[r²SCAN] Cs3Br2Cl in Cmcm: static dielectric constant = 5.4
[r²SCAN+D3(BJ)] Rb₂CuAuO₄ in No. 38: static dielectric constant = 6.0
[N12] Ba2AlVO6 in Fm-3m: static dielectric constant = 66.9
[r²SCAN] CaMg5Se6 in C2/m, -1% biaxial strain in the (100) plane: static dielectric constant = 16.5
[r²SCAN] MgCdPbZnSe₄ in No. 82, +2% uniaxial strain along [110], other dimensions held: static dielectric constant = 10.5
[r²SCAN+D4] CdInGaSe₂Te₂ in No. 5: static dielectric constant = 10.7
[r²SCAN] BeAg₂I₄ in No. 121: static dielectric constant = 6.2
[PBEsol] Ca2BiTaO6 in R-3: static dielectric constant = 73.1